First-principles data

tantalum fluoride (TaF5) (space group Cc) was studied in r²SCAN+rVV10 shifted to the HSE06 gap, where its direct absorption edge (α = 1 μm⁻¹) equals 8.00 eV, its calculated energy difference ΔE (absorption onset minus band gap) equals 0.09 eV, its direct absorption edge (α = 10 μm⁻¹) equals 8.42 eV, its α_direct at λ = 589 nm equals 0.00 per μm and its theoretical maximum power conversion efficiency of a 0.5 μm thick solar cell from direct absorption equals 0.0 %.

CsY(SO4)2 (space group P-3) was studied in r²SCAN shifted to the HSE06 gap, where its direct absorption edge (α = 1 μm⁻¹) equals 7.65 eV, its calculated energy difference ΔE (absorption onset minus band gap) equals 0.04 eV, its direct absorption edge (α = 10 μm⁻¹) equals 7.78 eV, its α_direct at λ = 589 nm equals 0.00 per μm and its theoretical maximum power conversion efficiency of a 0.5 μm thick solar cell from direct absorption equals 0.0 %.

CuSO4·5H2O (space group P-1) was studied in r²SCAN+rVV10 shifted to the HSE06 gap, where its direct absorption edge (α = 1 μm⁻¹) equals 4.58 eV, its calculated energy difference ΔE (absorption onset minus band gap) equals 0.01 eV, its direct absorption edge (α = 10 μm⁻¹) equals 6.91 eV, its α_direct at λ = 589 nm equals 0.00 per μm and its theoretical maximum power conversion efficiency of a 0.5 μm thick solar cell from direct absorption equals 0.0 %.

Within r²SCAN shifted to the HSE06 gap, sodium neptunium oxide (Na2NpO3) (space group C2/m) is found to have a direct absorption edge (α = 1 μm⁻¹) of 3.36 eV, a calculated energy difference ΔE (absorption onset minus band gap) of 0.02 eV, a direct absorption edge (α = 10 μm⁻¹) of 3.44 eV, an α_direct at λ = 589 nm of 0.00 per μm and a theoretical maximum power conversion efficiency of a 0.5 μm thick solar cell from direct absorption of 1.9 %.